Simulation summary

| Compound | Case | Functional | Remark | Bond dissociation energy (BDE) at 0 K [eV] |
|---|---|---|---|---|
| the gas-phase dissociation RuHF → RuH + F | - | r2SCAN-D4//ωB97X-D3(BJ) | not checked against measurements; a ground state's spin is unsure | 4.54 |
| gas-phase dissociation In(MeCp)Me2 → In(MeCp)Me + CH3 | - | ωB97M-V//ωB97X-D3(BJ) | not checked against measurements | 2.54 |
| BF(NH₂) + NH₂ dissociation channel of the isolated BF(NH₂)₂ molecule | - | B2GP-PLYP-D3(BJ)//ωB97X-D3(BJ) | not checked against measurements | 5.50 |
| TiH₂(SH) + H channel of gas-phase TiH₃(SH) dissociation | - | r2SCAN-D4//ωB97X-D3(BJ) | not checked against measurements | 2.43 |
| PFCl + Cl channel of gas-phase PFCl₂ dissociation | - | ωB97M-V//ωB97X-D3(BJ) | not checked against measurements | 3.53 |
| gas-phase dissociation MoCl2(NCMe) → MoCl2 + MeCN | NCMe: acetonitrile | CCSD(T)//ωB97X-D3(BJ) | not checked against measurements; some of this molecule's thresholds have a large triples correction | 1.72 |
| the gas-phase dissociation SbH2(NH2) → SbH(NH2) + H | - | ωB97M-V//ωB97X-D3(BJ) | not checked against measurements | 2.67 |
| Ru(CO)₃ + PH₃ dissociation channel of the isolated Ru(CO)₃(PH₃) molecule | - | B2GP-PLYP-D3(BJ)//ωB97X-D3(BJ) | not checked against measurements | 1.77 |
| gas-phase dissociation SnCl3(NHMe) → SnCl2(NHMe) + Cl | - | ωB97M-V//ωB97X-D3(BJ) | not checked against measurements | 3.56 |
| gas-phase dissociation HfCp2 → HfCp + Cp | - | ωB97M-V//ωB97X-D3(BJ) | not checked against measurements; a ground state's spin is unsure | 4.51 |
| gas-phase dissociation Ge(OMe)4 → Ge(OMe)3 + OCH3 | - | PBE0-D3(BJ)//ωB97X-D3(BJ) | not checked against measurements | 3.61 |
| CF₃CF₂CHF + F channel of gas-phase CF₃CF₂CHF₂ dissociation | parent molecule: 1,1,1,2,2,3,3-heptafluoropropane | ωB97M-V//ωB97X-D3(BJ) | not checked against measurements | 4.99 |
| gas-phase dissociation GaMe2(OEt) → GaMe(OEt) + CH3 | - | r2SCAN-D4//ωB97X-D3(BJ) | not checked against measurements | 2.92 |
| the gas-phase dissociation CClI2 → CClI + I | - | r2SCAN-D4//ωB97X-D3(BJ) | not checked against measurements | 1.90 |
| Nb(OH) + OH dissociation channel of the isolated Nb(OH)₂ molecule | - | B2GP-PLYP-D3(BJ)//ωB97X-D3(BJ) | not checked against measurements | 5.67 |
| the gas-phase dissociation HfEtCl2 → HfCl2 + C2H5 | - | r2SCAN-D4//ωB97X-D3(BJ) | not checked against measurements | 2.94 |